Computed values

[r²SCAN] ZrTa2C2 (C2/c): bulk modulus B = 228 GPa
[r²SCAN] LaPS3 (Pna2_1, orthorhombic): D_calc = 3.86 g cm⁻³, E_compound − E_competing phases = 114 meV per atom, energy of cohesion = 4.58 eV atom⁻¹
[r²SCAN] Sr(OH)2(100) (Pnma, orthorhombic): γ_surf = 0.32 J/m^2
[r²SCAN+rVV10] chalcopyrite CuGaSe2: magnetic moment = 0.00 Bohr magnetons per atom